Computed values

H loss from SiH<sub>2</sub>Cl<sub>2</sub>* to give SiHCl<sub>2</sub>* and H* on the Si-terminated (10-12) facet of NbSi<sub>2</sub> already carrying 6.5 Br adatoms per nm², lateral cell area: 1.53 nm² by optB88-vdW//rev-vdW-DF2 (remark: the same calculation in rev-vdW-DF2 missed its lab check on clean surfaces' barriers; the surface itself rearranges; the layer rearranges into a higher form than its reference, and a lower one may exist) => reverse activation barrier from the separately adsorbed products 0.82 eV, apparent activation barrier, referenced to the gas-phase reactant 0.88 eV
4H-silicon carbide, defect pair of Mg substituting for Si and Sc substituting for Si, 4H polytype, charge 0, spin 3/2, on the hexagonal site of Si and the quasi-cubic site of Si, about Cs symmetry, nucleus: Mg with 4 C at 2.08 to 2.12 Å, part of the defect, 2.08 Å from the atom with the most spin by HSE (remark: the ground state is unsure; the isotropic part lacks core polarization) => A<sub>iso</sub>(²⁵Mg) 9.25 MHz, ²⁵Mg axial hyperfine parameter b (A∥ = a + 2b) 0.82 MHz
interstitial oxygen in amorphous InGaZnO<sub>4</sub>, at a site where it rests at charge 0 as a peroxide ion, with O bonded to Ga at 2.04 Å, Zn at 2.16 Å, In at 2.27 Å, and O bonded to Ga at 2.06 Å, Ga at 2.15 Å, In at 2.42 Å by r²SCAN (remark: a learned potential made the glass; not checked against measurements, and a related check on crystals missed; the RPA puts such levels lower in energy; one site in one model; includes a lasting rearrangement of the glass) => (2-/0) thermodynamic transition level below the conduction band edge 0.83 eV
an antiparallel bilayer of MgI2 midway between AbC AcB and AbC BaC stacking, sites lettered from the bottom, anions in capitals by r²SCAN+rVV10 (remark: not checked against measurements) => stacking energy with respect to AbC AcB 13.40 meV per unit cell, perpendicular distance between facing atomic planes of neighbouring layers 3.708 angstrom
(001)-oriented polar orthorhombic ZrO<sub>2</sub> (space group Pca2_1) between short-circuited (110)-oriented tungsten electrodes, 8 cation planes thick, bcc W strained to fit the film, abrupt single-domain model, polarization counted from cubic fluorite, with 1/2 O added and 1/2 H added for each outermost cation at its top interface, polarized away from the top interface by PBEsol with a finer k-mesh on r²SCAN+rVV10 geometries (remark: not checked against measurements; includes any change in the interface's reconstruction) => interface hydroxylation energy per OH relative to the stoichiometric interface, from O<sub>2</sub> and H<sub>2</sub> at 0 K, uncorrected -4.39 eV per OH added
silicon (Si), defect pair of a substitutional Te dopant and a substitutional Te dopant, N↑ − N↓ equivalent to 1 μB at q = +1 and 0 μB at q = 0 by r²SCAN (remark: depends on the cell's size; such values missed their lab check) => spectral width of the emission at T = 0 K (e⁻ capture, initial q = +1) 0.03 eV, PL band width W(0 K) for hole capture by the 0 state 0.03 eV
adsorbed SiHI<sub>2</sub> on the Ni-terminated δ-phase Ni<sub>2</sub>Si(100) slab (lattice parameters b < a < c) with a preadsorbed I coverage of 5.7 nm⁻², lateral cell area: 1.05 nm² by optB88-vdW//rev-vdW-DF2 (remark: the same calculation in rev-vdW-DF2 missed its lab check on clean surfaces; an adsorbed state may be short-lived) => shift in adsorption energy vs. the clean surface (positive if weaker) 1.24 eV
Pt (Fm-3m), B step (close-packed, with a triangular microfacet) on the (111) surface, unreconstructed, one layer high, from the vicinal (553) surface with terraces 10.4 Å wide by LDA on rescaled PBEsol geometries (remark: the same calculation in r2SCAN+rVV10 missed its lab check) => ledge formation energy per edge repeat unit 354 meV, step formation energy β per unit length 128.2 meV/Å